DFT results

Crystal; Space group; Theory; Remark; E_mix (ref. InS and InTe, both Pnnm) [meV/atom]
In2TeS; Pmn21, #31; WC; doubtful: it includes the strain energy of another functional's geometry; 47.62